{"formula": "Cs2Zn3Se4", "sg": "Ibam", "xc": "DFT-r2SCAN", "energy change ΔE on giving off solid Se [eV per atom]": 1.86, "weight loss as selenium in the first decomposition step [%]": 20.3}
{"formula": "NaYSe2", "sg": "P2/m", "xc": "DFT-r2SCAN", "energy change ΔE on giving off solid Se [eV per atom]": 3.97, "weight loss as selenium in the first decomposition step [%]": 29.3}